First-principles data

- wurtzite-structure AlN containing 16.7 at.% magnesium and 16.7 at.% hafnium relative to total cations, (0001) thin film under 0% biaxial strain, one quasirandom Al$_{32}$Mg$_8$Hf$_8$N$_{48}$ supercell: r²SCAN (remark: not checked against measurements) v$_L$ along c at constant D 7.70 km/s
- wurtzite-structure AlN containing 8.33 at.% zinc and 8.33 at.% tin relative to total cations, fully relaxed Al$_{40}$Zn$_4$Sn$_4$N$_{48}$ supercell, one special quasi-random structure: LDA v$_L$ along c at constant D 9.64 km/s